DFT results

Q: What does r2SCAN give for monoclinic B3 Li6 O9 Y1 in P21/c?
A: The C11 is 158 GPa, the C12 is 60.2 GPa, the C13 is 48.4 GPa, the C22 is 148 GPa, the C23 is 56.0 GPa and the C33 is 130 GPa.

Q: What does r2SCAN give for tetragonal Ag3 La5 in P4/mmm?
A: The C11 is 62.8 GPa, the C12 is 27.2 GPa, the C13 is 28.2 GPa, the C33 is 53.8 GPa, the C44 is 24.8 GPa and the C66 is 19.6 GPa.